First-principles data

r2SCAN gives Fe<sub>2</sub>Yb [P6<sub>3</sub>/mmc, #194] a 5d-projected electron count per Yb site in the occupied bands of 2.2, an E<sub>F</sub>-referenced center of mass of the occupied Yb 5d partial DOS of -2.35 eV, a 4f-projected electron count per Yb site in the occupied bands of 13.6, an E<sub>F</sub>-referenced center of mass of the occupied Yb 4f partial DOS of -0.46 eV, a 3d-projected electron count per Fe site in the occupied bands of 6.7 and an E<sub>F</sub>-referenced center of mass of the occupied Fe 3d partial DOS of -2.56 eV.

r2SCAN gives Ba2Eu2ZnPtO8 [Pnma] a 5p-projected electron count per Ba site in the occupied bands of 5.9, a Ba 5p-band center vs. VBM (occupied states) of -11.47 eV, a 5d-projected electron count per Eu site in the occupied bands of 1.3, a Eu 5d-band center vs. VBM (occupied states) of -3.24 eV, a 4f-projected electron count per Eu site in the occupied bands of 6.2 and a Eu 4f-band center vs. VBM (occupied states) of -1.20 eV.